Compound, Case, Method, Remark, Result
the reaction cyclo[C(CH(CH3)2)CH(O)CHC(CH2)CHCH]* → cyclo[C(C(CH3)2)CH(O)CHC(CH2)CHCH]* + H* on Ru(0001), -, harmonic transition-state theory on RPBE//rev-vdW-DF2, -, "log10 of the rate constant of the forward reaction in s⁻¹ at 200 °C 4.4; log10 of the rate constant of the forward reaction in s⁻¹ at 300 °C 6.0; log10 of the rate constant of the forward reaction in s⁻¹ at 400 °C 7.1; common logarithm of the rate constant of the back reaction in s⁻¹ per site, at 300 °C and unit coverages 7.9"
dissociation of adsorbed MoCl5 into adsorbed MoCl4 and Cl on NH-precovered Mo(110) (10.7 NH per nm²), cell cross-section 1.12 nm^2, harmonic transition-state theory on rev-vdW-DF2, "this method missed its lab check on clean surfaces' barriers; the layer rearranges into a higher form than its reference, and a lower one may exist; an adsorbed state may be short-lived; the barrier may be too high, as the path starts above the reactants' lowest state; may be too fast, as any rise to the separated fragments isn't counted", log10 of the rate constant of the forward reaction in s⁻¹ at 200 °C -0.6; log10 of the rate constant of the forward reaction in s⁻¹ at 300 °C 1.6; log10 of the rate constant of the forward reaction in s⁻¹ at 400 °C 3.2